Computed values

AgRh(SO4)2 (C2/m) by r2SCAN+rVV10 => shear modulus of elasticity 32 GPa, Young's modulus 83 GPa
Sr6Y2Ga4O15 (P2/c) by DFT (r2SCAN) => calculated density 5.05 g cm⁻³, signed distance to the hull of all other phases (positive above) -7 meV/atom, atomization energy per atom 5.60 eV per atom